DFT results

LDA run on PbCdH4 (P4/mmm, No. 123) (remark: without LO-TO splitting) finished: maximum zone-center phonon frequency (no LO-TO splitting) = 886 cm^-1